Si (Fd-3m) (under a constant hydrostatic pressure of 4 GPa, in shear on (111) along [11-2], other stresses relaxed, stress and strain counted from the hydrostatic state) was studied in DFT-r2SCAN, where its ΔH_strain at 21% shear strain equals 125.6 meV/atom, its ΔH_strain at 24.5% shear strain equals 160.9 meV/atom, its ΔH_strain at 28% shear strain equals 197.6 meV/atom, its ΔH_strain at 31.5% shear strain equals 235.5 meV/atom, its ΔH_strain at 35% shear strain equals 273.1 meV/atom and its ΔH_strain at 38.5% shear strain equals 310.8 meV/atom. Within DFT-r2SCAN, indium phosphide (F-43m) (sheared along [11-2] on the (111) plane with hydrostatic pressure held at 4 GPa, remaining stresses relaxed, stress and strain referenced to the hydrostatically compressed crystal) is found to have a ΔH_strain at 21% shear strain of 66.4 meV/atom, a ΔH_strain at 24.5% shear strain of 85.9 meV/atom, a ΔH_strain at 28% shear strain of 106.6 meV/atom, a ΔH_strain at 31.5% shear strain of 128.1 meV/atom, a ΔH_strain at 35% shear strain of 149.7 meV/atom and a ΔH_strain at 38.5% shear strain of 171.1 meV/atom. germanium (Fd-3m) (uniaxial tension along [111] superimposed on a constant hydrostatic tensile stress of 2 GPa, other stress components relaxed, stress and strain relative to the hydrostatic state) was studied in DFT-r2SCAN, where its deformation enthalpy at 15% elongation equals 169.6 meV/atom, its deformation enthalpy at 16% elongation equals 188.3 meV/atom, its deformation enthalpy at 17.5% elongation equals 214.2 meV/atom and its deformation enthalpy at 20% elongation equals 256.4 meV/atom. cobalt disilicide (Fm-3m) (fluorite structure, [111] tension at a constant hydrostatic pressure of 4 GPa, other stress components relaxed, stress and strain relative to the hydrostatic state) was studied in DFT-r2SCAN (remark: the structure may change to another form before the highest stress), where its deformation enthalpy at 9.4% elongation equals 65.8 meV/atom, its deformation enthalpy at 10% elongation equals 72.2 meV/atom, its deformation enthalpy at 12.5% elongation equals 100.6 meV/atom, its deformation enthalpy at 15% elongation equals 137.6 meV/atom, its deformation enthalpy at 17.5% elongation equals 182.6 meV/atom and its deformation enthalpy at 20% elongation equals 234.1 meV/atom. Within DFT-r2SCAN, gallium arsenide (F-43m) (uniaxial tension along [100] superimposed on a constant hydrostatic tensile stress of 2 GPa, other stress components relaxed, stress and strain relative to the hydrostatic state) is found to have a deformation enthalpy at 15% elongation of 137.8 meV/atom, a deformation enthalpy at 17.5% elongation of 185.0 meV/atom, a deformation enthalpy at 20% elongation of 237.4 meV/atom, a deformation enthalpy at 22.5% elongation of 294.1 meV/atom, a deformation enthalpy at 25% elongation of 354.0 meV/atom and a deformation enthalpy at 27.5% elongation of 416.0 meV/atom. Within DFT-r2SCAN, tantalum nitride (P-6m2) (isostructural with WC, tensile axis [0001], superposed isotropic tensile stress held at 2 GPa, remaining stresses relaxed, stress and strain with respect to the hydrostatically expanded crystal) (remark: past the first instability in r2SCAN) is found to have a deformation enthalpy at 32.5% elongation of 1707.6 meV/atom, a deformation enthalpy at 35% elongation of 1899.8 meV/atom and a deformation enthalpy at 37.5% elongation of 2088.0 meV/atom. Within DFT-r2SCAN, nickel monoaluminide (Pm-3m) ([100] tensile test at a constant confining pressure of 8 GPa, other stresses relaxed, stress and strain measured from the hydrostatically compressed state) (remark: past the first instability in r2SCAN) is found to have a deformation enthalpy at 40% elongation of 364.6 meV/atom, a deformation enthalpy at 42.5% elongation of 419.6 meV/atom, a deformation enthalpy at 45% elongation of 478.7 meV/atom, a deformation enthalpy at 47.5% elongation of 541.2 meV/atom, a deformation enthalpy at 50% elongation of 606.6 meV/atom and a deformation enthalpy at 52.5% elongation of 674.3 meV/atom.